Simulation summary

r2SCAN+rVV10 predicts that the reaction [C4H9S]* + HfCl4 → Cl* + [C4H9S]HfCl3 at a full inhibitor layer of butanethiol (bound by BuSH → C4H9S* + ½ H2; 5.6 per nm²), less one molecule per cell, on pristine TiN(100) (1.78 nm² cell) (remark: not checked against measurements; other bonds change too; the reference layer relaxed to a lower form; the separated products may be too high) has a ΔE_rxn (separated reactants → separated products) of 1.03 eV.
RPBE//rev-vdW-DF2 predicts that the reaction MoO2I* → MoOI* + O* on Si-terminated hexagonal MoSi2(10-11) (remark: this method puts whole depositions too far uphill) has a ΔEr (each adsorbed species calculated separately) of -0.03 eV.
rev-vdW-DF2//r2SCAN+rVV10 predicts that the reaction O-H* + Ru(EtCp)(NC4H4) → O-Ru(EtCp)* + pyrrole (Ru(EtCp)(NC4H4) = (ethylcyclopentadienyl)(pyrrolyl)ruthenium) on non-crystalline SiO2 with 4.1 surface OH groups per square nanometer (1.45 nm² cell) (remark: not checked against measurements; one patch of a glass that a learned potential made; the slab has a lower form) has a reaction energy from the separated reactants to the adsorbed products of -0.68 eV, a ΔE_rxn (separated reactants → separated products) of 0.71 eV, an E(separated products) − E(separated reactants), with the surface annealed of 0.53 eV and a ΔE_des (gaseous product) of 1.38 eV.
rev-vdW-DF2//r2SCAN+rVV10 predicts that the reaction EtOH → OEt* + H* (by O-H scission; EtOH = ethanol) on bare (111) face of platinum (1.07 nm² cell) (remark: not checked against measurements; its electronic state is in doubt) has a reaction energy from the separated reactants to the adsorbed products, with the surface annealed of -0.01 eV.